First-principles data

compound  space group  system  method  remark  result
Ni$_5$InP  No. 123  -  r2SCAN  doubtful: the average over energy may be far from the value at the Fermi level itself, and can even change the other way  D(E) averaged from about 0.4 eV below to about 0.4 eV above E$_F$ 0.385 states/eV per atom
KLiZnTe2  I-4m2  -  PBEsol  -  calculated minimum direct band gap 1.600 eV
InGa$_2$AlAs$_4$  No. 38  Zn dopant on an Al site (Zn$_\text{Al}$), 1 out of 4  PET-OMat-S (machine-learned potential)  -  substitutional energy 0.62 eV
YPd6Zn5  Cmmm  -  PBEsol  -  bulk modulus 147 GPa
Mg$_2$Pb$_3$S$_3$Se$_2$  No. 166  (11$\bar{2}$0) facet, slab thickness = 4.0 Å  HSE06  -  IP 5.78 eV
In$_2$S$_2$Se  No. 166  -  PBEsol  -  m$_e$* 0.23 m_0
Rh$_3$NiB$_2$  No. 12  -  N12  doubtful: it includes the strain energy of another functional's geometry  enthalpy of formation -0.35 eV per atom
Sc$_4$AuGa$_3$  No. 25  neutral Sc self-interstitial (Sc$_\text{i}$), 32-atom cell, μ$_i$ = μ$_i$(pure element)  PBEsol  -  formation energy 2.74 eV
ordered Si$_{0.5}$Sn$_{0.5}$  No. 10  neutral vacant Si site (Va$_\text{Si}$) (site 3 of 3), periodic cell with 24 atoms  HSE06  -  D(E) averaged from about 0.4 eV below to about 0.4 eV above E$_F$ 0.183 states/eV per atom
Ag$_3$AuSn$_2$S$_4$Te$_2$  No. 1  -  PBEsol  -  orientationally averaged effective hole mass (harmonic average) 0.650 m_0
Zr2PtNi2  P4/mbm  -  HSE06  -  calculated VBM–CBM gap 0.00 eV
TiMo$_3$S$_6$Te$_2$  No. 1  neutral vacant S site (Va$_\text{S}$) (site 5 of 6), 24-atom cell, μ$_i$ = μ$_i$(pure element)  LDA  doubtful: it includes the strain energy of another functional's geometry  formation energy 4.12 eV
Cs$_2$Rb$_2$HgBi$_2$  No. 166  (11$\bar{2}$0) facet, slab thickness = 9.5 Å  HSE06  -  calculated VBM–CBM gap 0.64 eV
MgBeSn$_2$As$_4$  No. 82  (100) facet, slab thickness = 14.4 Å  PBEsol  -  CBM depth below vacuum 3.83 eV
YPt$_2$Zn  No. 123  neutral antisite Zn on the Y sublattice (Zn$_\text{Y}$), periodic cell with 32 atoms  r2SCAN  -  mean radial shift ⟨Δr⟩ of the defect's first neighbours (negative if inward) -0.077 Å; maximum displacement of a host atom from its unrelaxed position 0.112 Å
Nb7C3N4  P-6m2  P substituting for N (site 2 of 2), 25% P  r2SCAN-L  -  D(E) averaged from about 0.4 eV below to about 0.4 eV above E$_F$ 0.508 states/eV per atom
BaSrAg$_4$Sn$_2$S$_4$Se$_4$  No. 3  -  HSE06  -  energy relative to the composition-weighted average of BaAg$_2$SnS$_2$Se$_2$ and SrAg$_2$SnS$_2$Se$_2$ in their C2 forms 0.214 meV atom⁻¹
Rb4Fe2S5  P-1  neutral Cu interstitial, 44-atom cell, from the pure elements  WC  not the ground state; doubtful: it includes the strain energy of another functional's geometry  formation energy 0.38 eV
Co4SiGe  Pmn21  -  SevenNet-l3i5 (machine-learned potential)  -  energy relative to the composition-weighted average of Co$_2$Si and Co$_2$Ge in their Pnma forms 11.43 meV atom⁻¹
Ti3PdAl2  Cmmm  -  r2SCAN  -  length of lattice vector a 3.819 Å; cell parameter along the b axis 11.83 Å; unit-cell edge length c 4.173 Å
ZrTiGe  No. 139  (001) facet, slab thickness = 14.8 Å  r2SCAN  -  work function φ 3.18 eV
hexagonal Pd$_2$Ge  No. 189  Bi dopant on a Ge site (Bi$_\text{Ge}$) (site 1 of 2), Bi doping level: 11.1%  r2SCAN  -  length of lattice vector a 6.853 Å; unit-cell edge length c 3.437 Å; average distance from the dopant site to its 9 nearest neighbors 2.707 Å; atomic volume change ΔΩ/Ω$_0$ 3.289 %
GeSi$_5$  No. 186  neutral antisite Ge on the Si sublattice (Ge$_\text{Si}$) (site 2 of 5), in the germanium-rich limit, using a cell of 48 atoms  HSE06  doubtful: it includes the strain energy of another functional's geometry  formation energy 0.03 eV
In4BiTe2  I41/amd  Pb substituting for Bi, 1 in 4  HSE06  -  calculated HOMO-LUMO energy gap ΔE$_{HL}$ 0.000 eV
Ag$_2$ZnSiTe$_4$  No. 121  B dopant on a Si site (B$_\text{Si}$), 1 out of 5  rev-vdW-DF2  doubtful  substitutional energy 1.06 eV
Sr3V2O8  R-3m  H substituting for O (2-fold site), 1 in 16  r2SCAN  -  length of lattice vector a 5.642 Å; unit-cell edge length c 20.01 Å; atomic volume change ΔΩ/Ω$_0$ 0.632 %
InAl$_5$As$_6$  No. 1  neutral O interstitial defect (O$_\text{i}$), periodic cell with 36 atoms  HSE06  -  calculated max. energy gap near E$_F$ 2.165 eV; calculated HOMO-LUMO energy gap ΔE$_{HL}$ 2.165 eV
Pt5Cu4  I4/mmm  -  PBEsol  -  elastic stiffness coefficient c$_{33}$ 272.9 GPa; elastic stiffness coefficient c$_{44}$ 94.29 GPa; Poisson's ratio ν$_H$ in the Hill approximation 0.369; longitudinal sound velocity v$_l$ (polycrystalline) 4.377 km s⁻¹; transverse sound velocity v$_t$ of the polycrystalline aggregate 1.993 km s⁻¹; Debye characteristic temperature from elastic data 280.5 K
SRO  No. 20  K dopant on a Sr site (K$_\text{Sr}$) (10-fold site), 1 out of 8  r2SCAN  -  substitutional energy 3.06 eV
tetragonal Ru$_2$Ge$_3$  -  Fe dopant on a Ge site (Fe$_\text{Ge}$) (5-fold site), 1 out of 24  PBEsol  -  substitutional energy 2.60 eV
VPd$_7$  No. 139  (100) facet, slab thickness = 7.7 Å  r2SCAN+rVV10  doubtful: it includes the strain energy of another functional's geometry  surface formation energy 2.15 J/m2
YNi$_3$AlB  No. 191  neutral vacant Y site (Va$_\text{Y}$) (next to 6 Al, 12 Ni and 2 Y), periodic cell with 36 atoms  LDA  -  D(E) averaged from about 0.4 eV below to about 0.4 eV above E$_F$ 0.529 states/eV per atom